First-principles data

RhPd4 in R-3m, (10-11) surface, 4.7 Å film by HSE06 hybrid DFT (remark: doubtful: the average over energy may be far from the value at the Fermi level itself, and can even change the other way) => DOS within ~0.2 eV of E_F 0.847 states/eV per atom
MgCo₄Ge₆ in I4̄2m, (001)-oriented surface, thickness t = 4.3 Å by GGA-PBEsol => DOS within ~0.2 eV of E_F 0.940 states/eV per atom
ScNi₂Sb in P6₃/mmc by SG4 => DOS within ~0.2 eV of E_F 0.671 states/eV per atom
Zr₄Co in Ibam, (110)-oriented surface, thickness t = 10.9 Å by r2SCAN meta-GGA => DOS within ~0.2 eV of E_F 0.988 states/eV per atom
SnCoGe in F4̄3m, (110)-oriented surface, thickness t = 14.5 Å by optB88-vdW (remark: doubtful: the k-mesh, or the interpolation on it, may be too coarse) => DOS within ~0.2 eV of E_F 0.638 states/eV per atom
In₃Te₂, slab model of the (112̄0) surface, thickness ≈ 9 Å by DFT-LDA => DOS within ~0.2 eV of E_F 0.384 states/eV per atom
Sr₂In₃Bi₂ in C2/m by DFT-LDA => DOS within ~0.2 eV of E_F 0.462 states/eV per atom
ThNiAl in P-62m, (10-10) surface, 12.0 Å film by r2SCAN meta-GGA => DOS within ~0.2 eV of E_F 0.622 states/eV per atom
ZrTiN in C2/m by HSE12s => DOS within ~0.2 eV of E_F 0.545 states/eV per atom
SrRhCoAs₂ in I4̄m2 by HSE12 => DOS within ~0.2 eV of E_F 0.280 states/eV per atom
YCu₃P₂ in C2/m, (001)-oriented surface, thickness t = 6.3 Å by GGA-PBEsol (remark: doubtful) => DOS within ~0.2 eV of E_F 0.167 states/eV per atom
UCoAl in P-62m by GGA-PBEsol (remark: doubtful) => DOS within ~0.2 eV of E_F 1.439 states/eV per atom
HfNb₃C₂N₂ in Cm, (010)-oriented surface, thickness t = 4.6 Å by r2SCAN+SOC => DOS within ~0.2 eV of E_F 0.656 states/eV per atom
RuRhPt₂Al₄ in P4mm, (110)-oriented surface, thickness t = 8.7 Å by GGA-PBEsol => DOS within ~0.2 eV of E_F 0.354 states/eV per atom
Ca3Zn2Ga in P4/mmm by r2SCAN meta-GGA => DOS within ~0.2 eV of E_F 0.485 states/eV per atom
Hf₂VC₃ in I4/mmm by GGA-PBEsol => DOS within ~0.2 eV of E_F 0.378 states/eV per atom, Voigt–Reuss–Hill shear modulus 190.7 GPa, Hill-averaged Young's modulus 459.3 GPa, C11 502.0 GPa, C12 159.5 GPa, C13 106.5 GPa
Au₈Ag₃Al₂ in Cmmm, (010)-oriented surface, thickness t = 14.9 Å by HSE12 (remark: doubtful) => DOS within ~0.2 eV of E_F 0.182 states/eV per atom
Cr₃Rh₄ in I4/mmm, (100)-oriented surface, thickness t = 3.9 Å by r2SCAN meta-GGA => DOS within ~0.2 eV of E_F 1.429 states/eV per atom
CrIr5 in P4/mmm, (110) surface, 5.7 Å film by EV93 => DOS within ~0.2 eV of E_F 1.348 states/eV per atom, near-E_F spin polarization 7.42 %, largest local spin magnetic moment μ_spin 2.966 μ_B
Al₅Se₈ in F4̄3m, (001)-oriented surface, thickness t = 15.6 Å by PBEsol+D3 => DOS within ~0.2 eV of E_F 0.333 states/eV per atom
BaZn2InSn, (100) film, about 9 Å thick (on the ordered crystal's own axes), with Tl for the outermost In by SOGGA (remark: doubtful) => DOS within ~0.2 eV of E_F 0.444 states/eV per atom
Rh₃Ni in Pmmm, (110)-oriented surface, thickness t = 6.5 Å by HSEsol => DOS within ~0.2 eV of E_F 0.562 states/eV per atom, near-E_F spin polarization -34.01 %, largest local spin magnetic moment μ_spin 1.437 μ_B
Mg₄Sc₃Ag in P4/mmm, (110)-oriented surface, thickness t = 4.9 Å by HSE06 hybrid DFT => DOS within ~0.2 eV of E_F 0.917 states/eV per atom
V₃Cr₂Ru in P4/mmm, (101)-oriented surface, thickness t = 5.5 Å by DFT-LDA => DOS within ~0.2 eV of E_F 1.062 states/eV per atom
Nb₂MoCo in Fm3̄m, (110)-oriented surface, thickness t = 8.8 Å by rev-vdW-DF2 => DOS within ~0.2 eV of E_F 0.945 states/eV per atom, near-E_F spin polarization 9.36 %, largest local spin magnetic moment μ_spin 0.933 μ_B
ordered W₀.₇₅Mo₀.₂₅C in P6̄m2 by rev-vdW-DF2 => DOS within ~0.2 eV of E_F 0.163 states/eV per atom
ScHf₂Si₂ in P4/mbm by GGA-PBEsol => DOS within ~0.2 eV of E_F 0.980 states/eV per atom, Voigt–Reuss–Hill shear modulus 86.60 GPa, Hill-averaged Young's modulus 213.3 GPa, C11 251.2 GPa, C12 65.34 GPa, C13 95.93 GPa
CmAs, slab model of the (001) surface, thickness ≈ 12 Å by PBEsol+SOC => DOS within ~0.2 eV of E_F 0.185 states/eV per atom, largest local spin magnetic moment μ_spin 6.480 μ_B, maximum absolute site-resolved orbital moment m_orb 0.089 μ_B
Mn₂AlSi in I4/mmm, (100)-oriented surface, thickness t = 3.7 Å by HISS (remark: doubtful) => DOS within ~0.2 eV of E_F 0.452 states/eV per atom, near-E_F spin polarization 2.10 %
HfInSe2 in R3m, (11-20) surface, 5.4 Å film by r2SCAN meta-GGA => DOS within ~0.2 eV of E_F 0.296 states/eV per atom
BaMg₅Pt₂ in Immm by r2SCAN meta-GGA => DOS within ~0.2 eV of E_F 0.522 states/eV per atom
Mg₂Pt₄Pd₂B, slab model of the (101) surface, thickness ≈ 9 Å, indexed as {111} in the underlying cubic cell by r2SCAN meta-GGA (remark: doubtful) => DOS within ~0.2 eV of E_F 0.520 states/eV per atom